[r2SCAN+rVV10] CoNi2Zn2P2S2 (space group R3m): calculated energy band gap = 0.00 eV
[r2SCAN+rVV10] CoIr2S5 (space group No. 31): V/N = 16.4 A^3/atom
[HSE06] brownmillerite C2A: calculated energy band gap = 5.30 eV
[r2SCAN] Ti6MnSn2 (space group No. 189): shear modulus of elasticity = 57 GPa, modulus of elasticity in tension = 147 GPa